Within HSE06 hybrid DFT, NaLi2Au3C6 (R32, no. 155) (remark: doubtful: it includes the strain energy of another functional's geometry) is found to have an energy of mixing ΔE_mix (reference states: LiAuC2 and NaAuC2, both in space group P-6m2) of 3.240 meV/atom.